Calculated properties

r2SCAN with HSE06 band edges run on Zr5Si3 on In2AsP(001) (remark: this method failed a lab check: a barrier's change between two contacts on one III–V crystal; this method failed a lab check: a barrier's change between two nitrides or other such compounds on Si or Ge) finished: electron barrier = -0.0168 eV, hole barrier = 0.768 eV
r2SCAN+rVV10 with HSE06 band edges run on tetragonal ZrH2(101)/monoclinic GaTe(20-1) interface (remark: this method failed a lab check: a barrier's change between two metals on one substrate) finished: electron barrier = 0.414 eV, hole barrier = 1.24 eV
r2SCAN+rVV10 with HSE06 band edges run on Fe(110)/AlF3(11−20) stack finished: electron barrier = 3.39 eV
r2SCAN+rVV10 with HSE06 band edges run on fcc Al(111)/trigonal CaMg2As2(0001) interface (remark: this method failed a lab check: a barrier's change between two metals on one substrate) finished: electron barrier = 1.33 eV, hole barrier = 0.515 eV
r2SCAN+rVV10 with HSE06 band edges run on cubic VN(100)/cubic ZnSe(110) interface, lattice match 2 (remark: this method failed a lab check: a barrier's change between two metals on one substrate) finished: electron barrier = 0.761 eV, hole barrier = 1.58 eV
r2SCAN+rVV10 with HSE06 band edges run on Fm-3m Au(111) on Fm-3m CeO2(111) (remark: this method failed a lab check: a barrier's change between two metals on one substrate) finished: electron barrier = 0.810 eV, hole barrier = 2.67 eV
r2SCAN+rVV10 with HSE06 band edges run on body-centered tetragonal In(101)/cubic NaCl(100) interface (remark: this method failed a lab check: a barrier's change between two metals on one substrate) finished: electron barrier = 2.55 eV, hole barrier = 4.14 eV
r2SCAN+rVV10 with HSE06 band edges run on Fm-3m ThP(100) on I41/a BaWO4(001) (remark: this method failed a lab check: a barrier's change between two metals on one substrate) finished: electron barrier = 0.984 eV, hole barrier = 5.23 eV
r2SCAN+rVV10 with HSE06 band edges run on Ru(0001)/CaWO4(001) stack finished: electron barrier = 1.41 eV
r2SCAN+rVV10 with HSE06 band edges run on rhombohedral PdCoO2(01-12)/monoclinic HfO2(11-1) interface (remark: this method failed a lab check: a barrier's change between two metals on one substrate) finished: electron barrier = 2.74 eV, hole barrier = 2.92 eV
r2SCAN+rVV10 with HSE06 band edges run on hexagonal NbSi2(10-10)/cubic BeS(110) interface (remark: this method failed a lab check: a barrier's change between two metals on one substrate) finished: electron barrier = 1.64 eV, hole barrier = 2.44 eV
r2SCAN+rVV10 with HSE06 band edges run on rutile RuO2(101)/β-PbF2(110) interface (remark: this method failed a lab check: a barrier's change between two metals on one substrate) finished: electron barrier = 2.32 eV, hole barrier = 3.11 eV
r2SCAN+rVV10 with HSE06 band edges run on tetragonal ZrH2(101)/rhombohedral InF3(01-12) interface (remark: this method failed a lab check: a barrier's change between two metals on one substrate) finished: electron barrier = -0.127 eV, hole barrier = 6.56 eV
r2SCAN+rVV10 with HSE06 band edges run on Pt(111)/LaGaO3(120) stack finished: electron barrier = 2.91 eV
r2SCAN+rVV10 with HSE06 band edges run on hexagonal Co(10-11)/tetragonal MgF2(100) interface (remark: this method failed a lab check: a barrier's change between two metals on one substrate) finished: electron barrier = 3.13 eV, hole barrier = 6.50 eV
r2SCAN+rVV10 with HSE06 band edges run on cubic HfRu(111)/cubic SiC2N4(111) interface (remark: this method failed a lab check: a barrier's change between two metals on one substrate) finished: electron barrier = 3.00 eV, hole barrier = 2.57 eV